DFT results

Ga1 Ni2 O4(100) slab (Fd-3m) by RPBE => energy of adsorption of COOH (GGA-RPBE) -1.02 eV
Al5 Fe10 Ga1(110) slab (I422) by RPBE => energy of adsorption of COOH (GGA-RPBE) -1.42 eV, energy of adsorption of HCOO (GGA-RPBE) -2.14 eV, RPBE adsorption energy difference (COOH minus HCOO) 0.723 eV
Au1 In1 Te2(001) slab (I-42m) by RPBE (remark: relaxed again to a c axis 10% longer than its try's) => energy of adsorption of COOH (GGA-RPBE) 0.91 eV, energy of adsorption of HCOO (GGA-RPBE) 1.07 eV, RPBE adsorption energy difference (COOH minus HCOO) -0.161 eV
Ni2Si (Pnma), (210) surface by RPBE => energy of adsorption of COOH (GGA-RPBE) -0.64 eV, energy of adsorption of HCOO (GGA-RPBE) -1.24 eV, RPBE adsorption energy difference (COOH minus HCOO) 0.606 eV
Tl1 Y3(10-10) slab (P63/mmc) by RPBE => energy of adsorption of COOH (GGA-RPBE) -2.84 eV, energy of adsorption of HCOO (GGA-RPBE) -4.32 eV, RPBE adsorption energy difference (COOH minus HCOO) 1.476 eV
Ca1 Cu6 In6(010) slab (Immm) by RPBE (remark: relaxed again to a volume 8% larger than its try's) => energy of adsorption of COOH (GGA-RPBE) -0.53 eV, energy of adsorption of HCOO (GGA-RPBE) -2.41 eV, RPBE adsorption energy difference (COOH minus HCOO) 1.881 eV
Cu1 In3(001) slab (P21/m) by RPBE (remark: relaxed again to a volume 10% larger than its try's) => energy of adsorption of COOH (GGA-RPBE) 0.23 eV, energy of adsorption of HCOO (GGA-RPBE) -0.71 eV, RPBE adsorption energy difference (COOH minus HCOO) 0.933 eV
Ni2 Si1 Te2(0001) slab (P63/mmc) by RPBE => energy of adsorption of COOH (GGA-RPBE) 1.06 eV, energy of adsorption of HCOO (GGA-RPBE) 0.64 eV, RPBE adsorption energy difference (COOH minus HCOO) 0.424 eV